FrAsTeO6 (space group P312), neutral oxygen vacancy, 27-atom supercell, referenced to the pure elements by DFT-PBEsol (remark: doubtful: the cell isn't fully relaxed) → formation enthalpy 2.1 eV
Mn2ZrGe2 (space group I4/mmm), (100) surface, 3.8 Å film by r2SCAN+rVV10 → calculated band gap 0.0 eV
FeCo2Ge (space group Pm-3m) by MS-PBEl → density of states within about 0.4 eV of the Fermi energy 0.397 states/eV per atom, max. atomic spin moment ms 3.111 μB
FeTaAs (space group Pnma) by MS1 → density of states within about 0.4 eV of the Fermi energy 0.447 states/eV per atom
Sr2Ag (space group C2/m) by PET-OMAD-S (machine-learned potential) → heat of formation -0.2 eV per atom
Ti2NbTa2C5 (space group R-3m), Mg substituting for Ti, 1 in 8 by DFT-r2SCAN → cell parameter a 3.133 Å, unit-cell parameter c 38.28 Å, average of the 6 shortest interatomic distances from the doping site 2.259 Å, ΔV/V (per-atom volumes) 0.594 %
Al6AgNiCu4 (space group I4/mmm) by vdW-DF3-opt2 → density of states within about 0.4 eV of the Fermi energy 0.231 states/eV per atom
L12 InPt3, niobium-for-indium substitution, site fraction 1/8 by DFT-r2SCAN → density of states within about 0.4 eV of the Fermi energy 0.585 states/eV per atom